crystal  system  theory  remark  initial-state gallium 1s core-electron binding energy minus its mean value in the film without defects [eV]  initial-state ΔBE(Ga 1s) vs. the same atom without the defect [eV]
amorphous InGaZnO4 cooled from the melt at 270 K/ps  Ga atom (with a share of the trapped electrons; neighbours O at 1.90, 1.95 and 1.97 Å; nearest metal In at 2.76 Å; 1.08 Å from the defect) at an O vacancy (charge 0; the missing O was bonded to 2 In and 1 Ga; nearest metals Ga at 1.1 Å, In at 2.0 Å, In at 3.0 Å, Zn at 3.2 Å and In at 3.6 Å)  DFT (r2SCAN)  not checked against measurements; a learned potential made the glass; includes a lasting rearrangement of the glass; with the core hole its sign may differ  0.02  -0.35